Calculated properties

At the BLYP level, neutral interstitial O (O_i) in InN3Sc2 (I4/mmm) (30 atoms/cell) shows a calculated width of the largest electronic gap close to E_F of 1.121 eV and a calculated E_LUMO − E_HOMO of 1.121 eV.
At the mBJ level, Ge replacing Al (Ge_Al) in AlO3Sc (R3c) (1 in every 8 substituted) shows a calculated width of the largest electronic gap close to E_F of 4.393 eV and a calculated E_LUMO − E_HOMO of 0.862 eV.